Simulation summary

Q: What does DFT-PBEsol give for CuIrO₄ (space group I4₁md)?
A: The cell parameter a is 6.235 angstrom, the unit cell dimension c is 6.237 angstrom, the crystallographic density Dx is 8.758 g/cm³ and the mean nearest-neighbor separation is 1.886 angstrom.

Task: estimate the MS-PBEl result for AuPt₂Sr₆ (space group P-31m) ((0001)-plane biaxial strain: +1.2%).
Answer: ΔE vs. the undeformed cell 1.434 meV per atom and mean in-plane normal stress in the tension-positive convention 0.502 GPa

Task: estimate the DFT-r2SCAN result for Zn₃Pb₃S₂Se₄ (space group P-3m1).
Answer: crystallographic density Dx 7.237 g/cm³, mean nearest-neighbor separation 2.803 angstrom, cell parameter a 3.983 angstrom, unit cell dimension c 20.00 angstrom and average distance from the Zn site to its 6 nearest neighbors 2.722 angstrom

Q: What does DFT-HSE06 give for SnAgSr (space group P-62m)?
A: The E_form is -0.43 eV atom⁻¹.

Q: What does DFT-PBEsol give for Al₄BN₄As (space group R3m) (at 1 GPa)?
A: The average volume per atom is 11.4 Å³/atom.

Task: estimate the DFT-HSE06 result for In₂Au₄Ca (space group I4/mmm) ((100)-plane biaxial strain: -3%).
Answer: theoretical Eg 0.00 eV

Q: What does r²SCAN+rVV10 give for NbSi₂O₆ (space group P-31m)?
A: The electronic density of states near the Fermi level (within about 0.2 eV) is 0.629 states/eV per atom.

Task: estimate the WC result for AgPbTeF (space group P4/nmm) (remark: doubtful).
Answer: hole conductivity effective mass (directional harmonic mean) 0.585 m_e